Calculated properties

## F adatom on the Ir(111) surface with an initial CO areal density of 3.9 nm⁻², 1.03 nm² of surface per periodic cell
r²SCAN+rVV10//rev-vdW-DF2 results
remark: the same calculation in rev-vdW-DF2 missed its lab check on clean surfaces
adsorption energy (negative if bound): -3.57 eV
change in adsorption energy from the clean surface (positive if weaker): -0.05 eV

## Si(100)-(2×1), with one NH2 and one H on each dimer, and every NH2 on the same side of the row, full inhibitor layer of butanethiol (bound by BuSH + NH2* → C4H9S* + NH3), 1.18 nm² cell, 3.4 molecules per nm²
r²SCAN+rVV10 results
remark: this layer may not form
mean length of the S-Si bonds to the surface: 2.14 Å
mean Bader charge of a molecule's largest adsorbed fragment: -0.67 e
change in the cell's dipole moment from the uninhibited surface (positive if its positive end points outward): -0.28 e Å

## monoclinic (P21/c) ZrO2 with Al on 6.25% of the cation sites, compensating vacancies on 1.56% of the O sites and uncompensated vacancies on 3.12% of the O sites, stress-free, one quasi-random Zr30Al2O61 cell
GGA-PBEsol results
remark: not checked against measurements
energy relative to the polar Pca21 phase: -13.1 meV per formula unit

## interstitial C near the interface of SiO2 on 4H-SiC(11-20), 0.9 Å into the 4H-SiC from interface 1, bonded to 1 C + 2 Si at charge +2, bonded to 1 C + 3 Si at charge -2, Fermi level at the VBM of 4H-SiC, against graphite
HISS results
remark: one site in one model; the defect moves or rebonds away from this site; not checked against measurements
formation energy (charge +2): 1.77 eV
formation energy (charge +1): 1.81 eV

## the reaction Co(CO)* → Co* + CO* on Co/Si-terminated CoSi(100) precovered with 13.7 Si per nm², 1.17 nm² cell
rev-vdW-DF2 results
remark: this method missed its lab check on clean surfaces' barriers; the barrier may be too high, as the path starts above the reactants' lowest state; the saddle has no imaginary mode on a rigid slab
activation barrier from the adsorbed reactant: 1.52 eV

## amorphous SiOCN with 11 at.% H (Si40O40N18C10H14 model), one Xe atom, at one cell's bottleneck, in a ring of 11 Si, 2 C, 2 N and 7 O atoms, centred 2.32 Å from the nearest atom of the undisturbed glass, closest contact Xe to H 2.56 Å, at the transition state
r²SCAN+rVV10 results
remark: the glass is a bond-switching model
Bader charge of Xe: 0.06 e
largest displacement of an atom of the glass: 0.94 Å
strain energy of the glass: 0.38 eV

## SiH2Cl2* dissociation into SiHCl2* and H* on the Si-terminated C49-TiSi2(021) surface (a < c < b)
optB88-vdW//rev-vdW-DF2 results
remark: not checked against measurements
reaction energy (each species adsorbed separately): -0.89 eV

## TiI* dissociation to Ti* + I* at the Si/Ti-terminated Ti5Si3(0001) surface
RPBE//rev-vdW-DF2 results
remark: this method puts whole depositions too far uphill; its magnetic state may differ from rev-vdW-DF2's; the program warned about an electronic state
reaction energy (each species adsorbed separately): -0.20 eV

## 2H-MoSe2 (P63/mmc), zirconium incorporated on the molybdenum sublattice (ZrMo), using elemental reference phases for the atomic chemical potentials
HSE06 hybrid DFT results
remark: a lower state may be missing; a hybrid suits this metal reservoir poorly; not checked against measurements
formation energy with Fermi level at valence band top (charge 0): -0.86 eV

## AlNiY (P-62m), r2SCAN-relaxed structure
PBEsol + Boltzmann transport with a constant mean free path results
remark: not checked against measurements
transverse orbital magnetoresistance Δρ/ρ (averaged over three axes, with field times mean free path at 100 T nm): 2.0 %
transverse orbital magnetoresistance Δρ/ρ (averaged over three axes, with field times mean free path at 1000 T nm): 53 %
longitudinal orbital magnetoresistance Δρ/ρ (averaged over three axes, with field times mean free path at 100 T nm): 1.1 %
longitudinal orbital magnetoresistance Δρ/ρ (averaged over three axes, with field times mean free path at 1000 T nm): 25 %

## AsGa, oxygen incorporated on the arsenic sublattice (OAs), charge 0, spin 1/2, about C3v symmetry, nucleus: As with 4 Ga at 2.45 to 2.46 Å, 6.21 Å from the atom with the most spin, mean of 3 alike
DD-PBE0 on HSE06 geometries results
remark: this charge is never the stable one
quadrupole coupling eQVzz/h of ⁷⁵As: -2.34 MHz
net spin on the atom (in its Voronoi cell): 0.017 electrons

## IrSi (Pnma), antisite disorder, long-range order parameter 0.50, where 1 is ordered and 0 random
GGA-PBEsol results
remark: the lattice partly rebuilt itself on relaxing; a cell changed shape, which a film might not allow; not fully relaxed
typical distance from Ir to the nearest Ir: 2.74 Å
typical distance from Ir to the nearest Si: 2.35 Å
typical distance from Si to the nearest Si: 2.59 Å

## oxygen vacancy near the a-Al2O3/a-SiO2 interface, 4.1 Å into the amorphous Al2O3 from interface 2, site bonded to 3 Al, EF at the VBM of amorphous Al2O3, vs. O2 molecules
HISS results
remark: one site in one model; includes a wider rearrangement of the stack; the carrier is trapped on other atoms nearby; not checked against measurements
formation energy (charge +1): 2.13 eV

## fluorinated (-111) surface of monoclinic HfO2 with 18.3 F atoms per nm², reaction Hf(OCH3)3* + F* + CH3OH(g) → Hf(OCH3)4* + HF(g) at a top Hf atom (originally bonded to already come out onto the surface, 6.3 Å from its site, and has 6 F), surface: rebuilt, cell area: 1.31 nm²
rev-vdW-DF2//r²SCAN+rVV10 results
remark: not checked against measurements; includes a rearrangement of the surface; the surface has many rebuilt forms, and lower ones may exist; the surface is metastable, as it has a lower form
reaction energy of the ligand's uptake: 0.23 eV

## monoclinic HfO2 (P21/c), oxygen self-interstitial (O(i)), net magnetization 0 μB (q = +2), 1 μB (q = +1)
HSE06 hybrid DFT results
remark: a lower electronic state was found; such values missed their lab check
relaxation energy (charge +2, from the geometry of charge +1): 1.64 eV
Huang Rhys factor (charge +2, from the geometry of charge +1): 30
effective phonon energy (charge +2, along the +2/+1 configuration coordinate): 50 meV
relaxation energy (charge +1, from the geometry of charge +2): 4.00 eV
Huang Rhys factor (charge +1, from the geometry of charge +2): 140
effective phonon energy (charge +1, along the +2/+1 configuration coordinate): 27 meV

## TiN(111), with a full layer of NH in the places of the next N, reaction N-H* + MoO2Cl2 → N-MoO2Cl* + HCl (first ligand exchange), 0.93 nm² cell
r²SCAN+rVV10 results
remark: not checked against measurements
reaction energy (from the separated reactants to the separated products, at the best site found): -0.98 eV

## alpha-quartz O2Si (P3221), arsenic–hydrogen defect pair (As(Si)–H(i)), net magnetization 0 μB (q = 0), 1 μB (q = -1)
HISS results
remark: it has rearranged away from the named sites; one charge is never the lowest (negative U); such values missed their lab check
relaxation energy (charge 0, from the geometry of charge -1): 3.04 eV

## gaseous Mo(EtCp)(NO)⁺, cation of: (ethylcyclopentadienyl)(nitrosyl)molybdenum
ωB97M-V//ωB97X-D3(BJ) results
remark: spin-contaminated
ground-state spin multiplicity: 2

## HI* on Mo(111)
r²SCAN+rVV10//rev-vdW-DF2 results
remark: the same calculation in rev-vdW-DF2 missed its lab check
adsorption energy (negative if bound): -0.92 eV

## a free-standing (011) film of 8 cation layers cut from polar orthorhombic (Pca21) ZrO2, polar axis c, with 3 HF taken up on each face per 38 Å² cell
one-shot HSE06 on r²SCAN+rVV10 orbitals and geometries results
remark: not checked against measurements; includes the effect of the field from its faces' net charge
excess energy per surface area (mean of both faces, relative to the crystal and free HF at 0 K): -0.726 J/m²
energy relative to the bulk monoclinic (P21/c) phase and free HF at 0 K: -152.0 meV per cation

## freestanding (01-12)-oriented α-Ga2O3 (corundum structure, R-3c) film 6 cation layers thick, indices in the a, b, c = 5.0, 5.0, 13.4 Å setting, adsorbate-free
r²SCAN+rVV10 results
remark: this method missed its lab check
change from the bulk in the spacing between cation layers 1 and 2 (counted from the surface, mean of both faces): -10.0 %
change from the bulk in the spacing between cation layers 2 and 3 (counted from the surface, mean of both faces): 3.2 %
change from the bulk in the spacing between cation layers 3 and 4 (counted from the surface, mean of both faces): -2.4 %

## amorphous oxide with a metal composition of In:Ga:Zn = 4:2:3, O atom (bonded to 2 In and 1 Zn; 3.06 Å from the defect) at an O vacancy holding two H (charge +2; as one H on metal and a hydroxyl; the missing O was bonded to 4 In; nearest metals In at 2.1 Å, In at 2.3 Å, In at 2.6 Å, In at 2.6 Å and In at 3.3 Å)
r2SCAN meta-GGA results
remark: not checked against measurements; a learned potential made the glass; without the cell's charged background, about 0.2 eV higher per unit of positive charge; with the core hole its sign may differ
initial-state O 1s binding-energy shift (relative to its element's mean in the defect-free film): -0.23 eV
initial-state O 1s binding-energy shift (relative to the same atom without the defect): 0.03 eV

## HF/AlN(10-10) (9.7 molecules nm⁻² adsorbed on the clean surface), removal of one surface atom as AlF3(g), simulation cell with a 0.93 nm² cross-section parallel to the surface
r²SCAN+rVV10 results
remark: not checked against measurements; a rebuilt layer, which a real surface needn't reach; an upper bound
removal energy (at the easiest site found, with any ligands taken from the surface): 2.67 eV

## GaN, silver incorporated on the gallium sublattice (AgGa), charge state -2, free-carrier scattering neglected, defect concentration 1 × 10²⁰ cm⁻³, T = 300 K, RTA
r²SCAN + T-matrix and Boltzmann transport results
remark: this method missed its lab check on dopants that give free carriers; the defect's scattering is probably a little low
phonon frequency (below which 50% of the heat is carried): 2.3 THz
phonon mean free path (below which 50% of the heat is carried): 240 nm

## gaseous CoI(CO)⁺, quartet, cation of: carbonyliodocobalt
ωB97M-V//ωB97X-D3(BJ) results
remark: the doublet is spin-contaminated, so the true gap may differ much; a ground state's spin is unsure
electronic energy of the doublet relative to the quartet: 0.30 eV

## monolayer WSe2 capped with amorphous HfO2, O atom (bonded to 2 Hf at 1.93 to 1.99 Å with an angle of 109°; 0.0 Å from the defect's centre; 1.5 Å into the amorphous HfO2 from the interface) at an O dangling bond (backed by two Hf) (charge -1; 1.5 Å into the amorphous HfO2 from the interface) in a stack
HSE06 on HSE06+D3(BJ) geometries results
remark: one small model of the interface
intrinsic-atomic-orbital (IAO) charge of O (ground state): -0.73 e

## polar orthorhombic (Pca21) HfO2 with Si on 6.25% of the cation sites, clamped to the polar phase's (001) plane at -2% biaxial strain, in its own lowest orientation, one quasi-random Hf30Si2O64 cell
GGA-PBEsol results
remark: not checked against measurements
shortest edge of the pseudocubic cell: 4.888 Å
middle edge of the pseudocubic cell: 5.084 Å
longest edge of the pseudocubic cell: 5.159 Å

## InGaZnO4 (P2/m), Al on Ga's site next to F on O's site, Ga and Zn ordered in rows, charge +1, on the O site with 1 Ga at 1.94 Å and 3 In at 2.21 to 2.23 Å, atom: O with 1 Al at 1.79 Å, 1 Ga at 1.91 Å and 1 Zn at 2.01 Å, 1.8 Å from the defect
PBEsol ΔSCF on r²SCAN geometries results
remark: such values missed their lab check
core-level O 1s binding-energy shift (relative to the same site in the perfect crystal): 0.31 eV
core-level O 1s binding-energy shift (relative to the mean over O's sites in the perfect crystal): 0.57 eV

## two-atom system of uncharged Kr and Xe in free space, lowest state found, a positive value means Xe is the positive end of the dipole
scalar-relativistic r²SCAN results
dipole moment (0.7 Å apart): -1.26 D
dipole moment (0.8 Å apart): -0.73 D
dipole moment (0.9 Å apart): -0.48 D
dipole moment (1 Å apart): -0.55 D
dipole moment (1.1 Å apart): -0.68 D
dipole moment (1.2 Å apart): 0.49 D

## two-atom system of uncharged Y and Te in free space, most stable electronic state found, E = 0 for the dissociated atoms
scalar-relativistic r²SCAN results
remark: not checked against measurements
interaction energy (0.8 Å apart): 607.6 eV
interaction energy (0.9 Å apart): 382.3 eV
interaction energy (1 Å apart): 251.5 eV
interaction energy (1.1 Å apart): 170.6 eV
interaction energy (1.2 Å apart): 116.8 eV
interaction energy (1.3 Å apart): 80.07 eV

## acid–base equilibrium [Ru(C2H7NO)(H2O)4]³⁺ ⇌ H⁺ + [Ru(C2H6NO)(H2O)4]²⁺ in aqueous medium, ligand, in any protonation state: ethanolamine
ωB97M-V/SMD//B3LYP-D4 with 12 explicit outer waters results
remark: this method missed its lab check; the method's mean absolute error on like measurements is 1.6 log units
pKa at 25 °C: -0.8
standard Gibbs energy of reaction at 25 °C: -4.3 kJ/mol

## reaction Rh(acac)3* → Rh(CH3C(O)CHC(CH2)O)(acac)2* + H* on Rh(111) precovered with 2.5 CH3 per nm², 1.57 nm² cell, acac: acetylacetonate
optB88-vdW//rev-vdW-DF2 results
remark: the same calculation in rev-vdW-DF2 missed its lab check on clean surfaces' barriers; the search may have missed a lower arrangement of the layer; any barrier to entering the layer is left out
energy of the transition state relative to the gas-phase reactant: -2.18 eV